{"formula": "MgCd2ZnSe4", "sg": "P-42m", "xc": "r2SCAN", "elastic constant C13 [GPa]": 47.26, "elastic constant C33 [GPa]": 68.07, "elastic constant C44 [GPa]": 26.61, "Poisson's ratio (Hill average)": 0.347, "longitudinal speed of sound in a polycrystal [km/s]": 4.002, "transverse speed of sound in a polycrystal [km/s]": 1.936}